Simulation summary

formula; symmetry; functional; remark; net magnetization [μB/atom]
orthorhombic ScTaO₄ (scandium tantalate); Cmmm; DFT (PBEsol); -; 0.0
tetragonal LiBeAs; P4/nmm; rev-vdW-DF2; -; 0.0
monoclinic TlIr₂O₄; P2/m; vdW-DF3-opt2; -; 0.0
PbBi2O4; I4/mmm; r²SCAN+rVV10; -; 0.0
cubic AuCdSb; F-43m; r2SCAN meta-GGA; -; 0.0
monoclinic K₂NaB₃O₆; C2/c; r2SCAN meta-GGA; -; 0.0
Sm2OSF2; P63/m; r2SCAN meta-GGA; 4f moments left out; 0.0
tetragonal Zn₂PCl; P-4m2; r²SCAN+rVV10; -; 0.0
LiVSe2; P63/mmc; r2SCAN meta-GGA; -; 0.0
LaSi2; P6/mmm; DFT (PBEsol); -; 0.0
HfTiMo; Imma; r2SCAN meta-GGA; -; 0.0
orthorhombic Li₂CuSiP; Amm2; DFT (PBE); -; 0.0
MnGe3Te4; Pm; r²SCAN+rVV10; -; 0.0
orthorhombic TeCl₂ (tellurium dichloride); Pnn2; r²SCAN+D4; -; 0.0
Cs3NbF8; I-42m; r2SCAN meta-GGA; -; 0.0
orthorhombic scandium molybdate; -; r2SCAN meta-GGA; -; 0.0
tetragonal Ca₃BC₂H; P4/mmm; r2SCAN meta-GGA; -; 0.0
Ta2O3(SeO4)2; R-3m; r²SCAN+rVV10; -; 0.0
tetragonal NaLaCo₄B₄; P4/mmm; r2SCAN meta-GGA; -; 0.0
orthorhombic KNa₅H₅F; Pmmn; r²SCAN+rVV10; -; 0.0
η-Ti₃N₂; R-3m; r2SCAN meta-GGA; -; 0.0
tetragonal Ca₂Po₅Te; P4/mmm; r2SCAN meta-GGA; -; 0.0
SnGeO4; Cmmm; HSE06 hybrid DFT; -; 0.0
orthorhombic K₂AuAs; Cmcm; vdW-DF3-opt2; -; 0.0
hexagonal Zr₅SiBi₃; P6₃/mcm; r²SCAN+rVV10; -; 0.0
tetragonal NaPbOCl; P4/nmm; r²SCAN+rVV10; -; 0.0
orthorhombic Sr₃Au₂O₆; Pmmm; r2SCAN meta-GGA; -; 0.0
orthorhombic HfTcP; Pnma; DFT (PBE); -; 0.0
tetragonal BaMg₂Pb₂; I4/mmm; r2SCAN meta-GGA; -; 0.0
tetragonal TaTlP₂; I4/mcm; r²SCAN+rVV10; -; 0.0
CsSiI3; R3m; r²SCAN+rVV10; -; 0.0
ZrIn3; Pm-3m; r2SCAN meta-GGA; -; 0.0